First-principles data

Formula, Space group, System, Method, Remark, Result
MgZrSiO5, "Cc, monoclinic", -, PBEsol, -, formation enthalpy -3.04 eV/atom
Hf2PdPt3, "P4mm, tetragonal", -, HSE06, doubtful: it includes the strain energy of another functional's geometry, formation enthalpy -1.17 eV/atom
SrInGeH, "P3m1, trigonal", -, r2SCAN, -, mean atomic volume 21.9 Å^3/atom
VRh2Ga, "P4/mmm, tetragonal", -, PET-MAD-S 1.6 (machine-learned potential), -, elastic stiffness coefficient c44 101.4 GPa; νH 0.320; longitudinal sound velocity vl (polycrystalline) 5.585 km/s; polycrystalline shear wave velocity 2.873 km/s; Debye temperature ΘD from the average sound velocity 401.7 K
LaPdAs, "I41md, tetragonal", -, rev-vdW-DF2, -, average DOS within approximately ±0.2 eV of the Fermi level 0.478 states/eV per atom
La4Mg3Ga, "R-3m, rhombohedral", -1.5% uniaxial strain along [1-100], PBEsol, without LO-TO splitting, highest Γ-point phonon frequency 215 cm^-1
CdHgO2, P63/mmc, -, MS2, -, calculated band-gap energy 0.60 eV
ZrPt8, "I4/mmm, tetragonal", on the lattice of WPt8, PBEsol, -, average DOS within approximately ±0.2 eV of the Fermi level 0.878 states/eV per atom